monoclinic NiRuSi2(001) (P2_1, no. 4), 9.1 Å film / GGA-PBEsol / work function φ 4.4 eV